Computed values

Calculations on magnesium-doped 4H-SiC (P6_3mc) containing 3.0×10²¹ cm⁻³ of substitutional Mg_C (6.25% of that sublattice) (periodic array of neutral dopants, site beside 4 Si (quasi-cubic), at the undoped r2SCAN lattice, site symmetry 1, no spin-orbit coupling) with r2SCAN (remark: not checked against measurements; the structure may be peculiar to so small a cell; another form is close in energy, and other methods may prefer it; the conduction band edge is ill-defined) yield a doping-induced shift of the fourth-lowest split conduction-band-edge level of 0.243 eV, a share of the conduction band edge spectral weight carried by its fourth-lowest sublevel of 14 %, a shift on doping of the fifth-lowest level into which the conduction band edge splits of 0.313 eV, a spectral weight of the fifth-lowest level into which the conduction band edge splits of 13 %, a shift on doping of the sixth-lowest level into which the conduction band edge splits of 0.534 eV and a spectral weight of the sixth-lowest level into which the conduction band edge splits of 9.0 %.